DFT results

| Crystal | Space group | System | Method | Remark | Result |
|---|---|---|---|---|---|
| gaseous Co(mmp)2 | - | mmp: 1-methoxy-2-methyl-2-propoxo | PBE0-D3(BJ) | a ground state's spin is unsure | energy of the broken-symmetry doublet relative to the quartet 26.4 kJ mol⁻¹ |
| amorphous ternary oxide containing gallium and zinc in a mole ratio of 2 to 1 | - | O atom (bonded to 2 Ga and 1 Zn; 2.45 Å from the defect) at an O vacancy holding two H (charge 0; as two H on metals; the missing O was bonded to 3 Ga; nearest metals Ga at 1.6 Å, Ga at 2.2 Å, Ga at 3.1 Å, Zn at 3.2 Å and Ga at 3.3 Å) | DFT (r2SCAN) | not checked against measurements; a learned potential made the glass; with the core hole its sign may differ | O 1s binding energy shift in the initial-state approximation, relative to the O mean in the pristine film 0.30 eV; ΔEB(O 1s, initial state) with respect to the same site in the defect-free cell 0.05 eV |
| gas-phase DEA reaction ReO3 + e⁻ → ReO2 + O⁻ | - | - | CCSD(T)//ωB97X-D3(BJ) | not checked against measurements; some of this molecule's thresholds have a large triples correction | thermodynamic energy threshold E_thr at 0 K 5.12 eV |
| amorphous InGaZnO4 generated with a cooling rate of 270 K/ps | - | O atom (neighbours Zn at 1.93 Å (which has 4 O), Zn at 1.99 Å (5 O), Zn at 2.03 Å (6 O), In at 2.09 Å (5 O)), defect-free, quenched sample 7 | LAK ΔSCF on r2SCAN geometries | not checked against measurements; a learned potential made the glass | O 1s core-level shift (CLS) from the mean O binding energy in the pristine film -0.14 eV |
| CH3CH2CHCH2(ads) → CH3CHCHCH2(ads) + H(ads) on the Rh(211) surface | - | - | optB88-vdW//rev-vdW-DF2 | the same calculation in rev-vdW-DF2 missed its lab check | activation energy from the adsorbed reactant 0.15 eV; transition-state energy referenced to the vapor-phase reactant -1.58 eV |
| GaP | - | gallium–phosphorus divacancy, charge -3, spin 1/2, about Cs symmetry, nucleus: Ga with 4 P at 2.35 to 2.37 Å, 3.95 Å from the atom with the most spin, mean of 2 alike | hybrid DFT (HSE06) | the isotropic part lacks core polarization | Fermi contact term for ⁶⁹Ga 146 MHz; anisotropic part (A∥ − a_iso)/2 of the ⁶⁹Ga hyperfine interaction 5.55 MHz |
| hexagonal ZnO (P63mc) with Sc substituting for 6.25% of the Zn atoms (2.6×10²¹ cm⁻³) | - | periodic array of neutral dopants, at the undoped r2SCAN lattice, no spin-orbit coupling | LAK on r2SCAN geometries | the same calculation in HSE06 missed its lab check | optical effective mass along the c axis (undoped host, rigid bands, same electron concentration) 0.567 m0; conductivity effective mass perpendicular to c (pristine host, rigid-band model, same electron density) 0.586 m0 |
| gas-phase dissociative electron attachment e⁻ + SiMe(OMe) → Si(OMe) + CH3⁻ | - | - | ωB97M-V//ωB97X-D3(BJ) | not checked against measurements | thermodynamic energy threshold E_thr at 0 K 3.18 eV |
| a-Zr2Al2O7 | - | reaction Al-O + H2O → Al-OH + H-O of one molecule with one Al-O bond, at one 2.08 Å bond picked as typical, with the attacked Al bonded to 5 O, and the leaving O to 2 Al and 2 Zr at angles of 91°, 94° and 109° to the bond | transition-state theory on r2SCAN+rVV10 | not checked against measurements; a learned potential made the glass; other bonds change too; may be several orders of magnitude too high; the search is unsure in glasses with a metal; no tunnelling or back reaction | common logarithm of the rate constant in s⁻¹ at T = 25 °C, given a molecule neighboring the bond 2.3; reaction rate per bond at 25 °C in equilibrium with a gas reservoir at 1 bar (log10 of the value in s⁻¹) -21.7 |
| HfF3(NH3)⁻ formation by electron attachment to gas-phase HfF4(NH3) with loss of a neutral fluorine atom | - | - | CCSD(T)//ωB97X-D3(BJ) | not checked against measurements | thermodynamic energy threshold E_thr at 0 K 6.26 eV |
| bare W(110) slab | - | dichlorobis(cyclopentadienyl)hafnium adsorbed on a full inhibitor layer of acetylacetone (enol) (bound by Hacac → C5H7O2* + ½ H2; 2.7 per nm²), less one molecule per cell,, 1.48 nm² cell | r2SCAN+rVV10 | - | shortest distance from the molecule's C to the surface's W 2.17 Å; height of the precursor Hf atom above the topmost heavy atom of the undisturbed layer 1.0 Å; q_Bader of the adsorbed molecule -1.18 e |
| wurtzite Al0.75Sc0.25N co-doped with Ca (2.08% of cation sites) and Hf (2.08% of cation sites) | - | stress-free, one quasi-random Al34Sc12HfCaN48 cell, lowest unconstrained path found for polarization reversal in 48 formula units | DFT (r2SCAN) | not checked against measurements | polarization reversal barrier 71.8 meV per formula unit |
| single Zr adatom on free-standing monolayer h-BN containing a B monovacancy with its 3 edge atoms substituted by O | - | - | r2SCAN+rVV10 | not checked against measurements; the highest hop lies on one face, not in the crossing; assumes that the spin changes freely | energy barrier for passing through the monolayer from its lowest-energy site 1.69 eV |
| GaN | - | B on the Ga site neighboring a N self-interstitial, charge +2, spin 1/2, about Cs symmetry, nucleus: N with 1 N at 1.39 Å and 2 Ga at 2.00 to 2.01 Å, 1.39 Å from the atom with the most spin, mean of 2 alike | DD-PBE0 on HSE06 geometries | - | isotropic hyperfine parameter A_iso of ¹⁴N 2.06 MHz; nitrogen-14 anisotropic hyperfine parameter (A∥ − a)/2 7.01 MHz; ¹⁴N NQCC 4.53 MHz; local spin population from Voronoi analysis 0.121 electrons |
| a-SiOₓ (x = 1.5, Si44O66 model) | - | one H2O molecule, at one cell's bottleneck, in a ring of 10 Si and 9 O atoms, centred 2.52 Å from the nearest atom of the undisturbed glass, closest contact H to O 1.76 Å | transition-state theory on r2SCAN+rVV10 | not checked against measurements; the glass is a bond-switching model; may hold only below about 10^2 Pa; uncertain by an order of magnitude or more; a real film may be far more permeable | cell-specific log10 permeability (mol/(m s Pa), dilute gas, T = 25 °C) -13.1 |
| AlMe3/Ge(111):Cl with one Cl on every top Ge atom | - | coverage 0.80 per nm², intact | RPBE-D3//r2SCAN+rVV10 | not checked against measurements | adsorption energy relative to ½ Al2Me6 0.07 eV |
| gaseous NbH | - | name: niobium monohydride | ωB97M-V//ωB97X-D3(BJ) | a ground state's spin is unsure | energy change of the anion on relaxation from the neutral geometry 0.00 eV |
| pre-reaction complex of the gas-phase insertion MoO2I2 + SiF2 → MoO2(SiF2I)I | - | singlet | r2SCAN-D4//ωB97X-D3(BJ) | not checked against measurements | enthalpy change from the free reactants at 298 K -40.8 kJ mol⁻¹ |
| gas-phase reaction BCl2(NiPr2) → BHCl2 + iPrN=CMe2 | - | - | transition-state theory on ωB97M(2)//PBE0-D3(BJ) | not checked against measurements | log10(k∞/s⁻¹) at 200 °C -10.0; log10(k∞/s⁻¹) at 300 °C -5.9; log10(k∞/s⁻¹) at 400 °C -2.9 |
| Ta2CrB2 | P4/mbm, tetragonal | r2SCAN structure | r2SCAN with spin–orbit coupling | - | vF (Fermi-surface average) 3.40 ×10⁵ m/s |
| 8-formula-unit anatase TiO2 supercell with 6 Hf substituted for Ti | - | one quasi-random cell, stress-free, space group C2/m, the ideal anatase cell's axes a ≤ b | DFT (PBEsol) | the same calculation in PBEsol on the r2SCAN+rVV10 structure missed its lab check | high-frequency dielectric constant along a 4.78; high-frequency relative permittivity ε∞ in the b direction 4.74; optical permittivity ε∞ along c 4.51 |
| Al(N(CH3)2)(CH3)2/Al3Ti(110) (Al-terminated) | - | - | rev-vdW-DF2 | some starts fell apart, so it may be short-lived | ZPE change on adsorption 0.04 eV; Bader charge on the adsorbate (net) -0.91 e; ΔΦ (after minus before adsorption) at one adsorbate per 1.4 nm² -0.39 eV; highest harmonic vibrational frequency of the adsorbate 3007 1/cm |
| aminated monoclinic HfO2(001), with 3.8 bridging NH2 and 3.8 bridging OH per nm² | - | etch step *Hf + *NH2 + HCl(g) + H2O(g) → *Hf-Cl + H2O(g) + NH3(g) (HCl turning NH2 into NH3, with H2O as the proton's relay), 1.06 nm² cell | r2SCAN+rVV10 | not checked against measurements; a barrierless path may exist; a better way to the gas may need less; a lower path may exist; the barrier may be largely the molecule's release from another site; the surface is metastable, as it has a lower form | overall activation energy with desorption included, taken as the largest climb from any state to a later one 1.65 eV |
| θ-TaN | P-6m2 | S on Ta's site | DFT (PBEsol) | a doubtful electronic state; not checked against measurements | minimum principal component of the elastic dipole tensor (positive = expansive) 1.4 eV; P2, elastic dipole tensor eigenvalue with P1 ≤ P2 ≤ P3 (positive for expansion) 3.8 eV; elastic dipole tensor, max. principal value (> 0 for expansion) 3.8 eV |